HF-mediated Ge–O bond scission in the GeO2 model cluster Ge(OH)3-OGe(OH)3 in water, plus 3 explicit H2O, etchant conc. 1 M, proceeding associatively by PBE0-D3(BJ)/SMD//B3LYP-D4 (remark: this method missed its lab check) → Gibbs energy of the reactant complex relative to the separated reactants (25 °C) 3.0 kJ/mol, Gibbs energy of the first transition state relative to the separated reactants (Ge-F forms, 25 °C) 30.7 kJ/mol, Gibbs energy of the first intermediate relative to the separated reactants (adduct, 25 °C) 20.0 kJ/mol, Gibbs energy of the second intermediate relative to the separated reactants (adduct, 25 °C) 12.0 kJ/mol, Gibbs energy of the third transition state relative to the separated reactants (Ge-O breaks, 25 °C) 23.2 kJ/mol, Gibbs energy of the product complex relative to the separated reactants (25 °C) 6.0 kJ/mol